DFT results

When the etch step *NH2 + *NH → *N + NH3(g) (NH3 forming from NH2 and a neighbouring NH; once the site has reacted with 3 HCl) on bare β-Si3N4(0001) (1.50 nm² cell) is calculated with RPBE//r2SCAN+rVV10 (remark: not checked against measurements; the surface is metastable, as it has a lower form), the E_des(product) is 1.07 eV.
We ran HSE06-D3(BJ)//r2SCAN+rVV10 on the etch step *Ga + *AsH + HF(g) + HF(g) → *Ga-F + *AsH-H + HF(g) (HF splitting its H-F bond over Ga and AsH, with a second HF as the proton's relay) on GaAs(110), with one OH on each top Ga and one H on each top As (1.35 nm² cell) (remark: not checked against measurements; a better way to the gas may need less; the surface is metastable, as it has a lower form) and found that its E_des(product) is 0.54 eV.
We ran ωB97M-V//r2SCAN+rVV10 on the reaction O-AlMe2* + H2O → O-AlMe(OH)* + CH4 (co-reactant's ligand exchange; following O-H* + AlMe3 → O-AlMe2* + CH4; the grafted Al is bonded to one O and one OH of the surface) on α-cristobalite SiO2(101) with 4.9 single Si-OH groups per nm² (1.63 nm² cell) (remark: not checked against measurements; includes a rearrangement after desorption) and found that its energy required to desorb the gaseous product is -0.35 eV.
When the etch step (*Ge)2(*SiH)GeH + Br(g) → (*Ge)2(*SiH)Ge• + HBr(g) (Br• taking H) on H-terminated Si0.5Ge0.5(100)-(2×1) with one H per dimer atom (1.22 nm² cell) is calculated with HSE06-D3(BJ)//r2SCAN+rVV10 with a ωB97M-V cluster correction (remark: not checked against measurements; one random arrangement of the alloy), the E_des of the gaseous product is 0.19 eV.